Computed values

DFT-PBEsol predicts that the (100) Sn2SiGe3 surface (#119) (hydrogen-terminated film, 8.4 Å thick) has an ionization potential (IP) of 4.36 eV.
r²SCAN+SOC predicts that the (010) SrZn2Al5 surface (#71) (11.0 Å thick film) has an electron work function of 4.14 eV.
DFT-HSE06 predicts that the (100) BaMnFeP2 surface (#119) (7.6 Å thick film) (remark: doubtful: it includes the strain energy of another functional's geometry) has a surface energy of 1.00 J/m2.
DFT-PBEsol predicts that the neutral point defect In_{Se} in In3Se2 (#43) (supercell size: 30 atoms) has an average displacement of first-nearest-neighbor atoms away from the defect site of 0.131 Å and a greatest distance moved by any host atom of 0.327 Å.
DD-RSH-CAM predicts that the point defect P_{O} (5-fold site) in high-temperature hexagonal barium monoaluminate (1/24 substitution) has a calculated occupied-unoccupied gap of 2.784 eV, a net magnetic moment of the simulation cell (spin only) of 1 μB and a maximum local spin moment of 0.357 μB.
DFT-r2SCAN predicts that Y2Mn3NiSi4 (#115) has a net spin moment of 0.83 μB/atom.
PET-OMat-S (machine-learned potential) predicts that LaY4Au5 (P4/mmm) has a Hill shear modulus of 25.15 GPa, a VRH Young's modulus of 68.16 GPa, an elastic modulus C11 of 109.5 GPa, an elastic modulus C12 of 61.74 GPa, an elastic modulus C13 of 62.98 GPa and an elastic modulus C33 of 111.8 GPa.
SevenNet-l3i5 (machine-learned potential) predicts that the (100) ScMnSi surface (#129) (7.5 Å thick film) has a surface energy of 1.93 J/m2.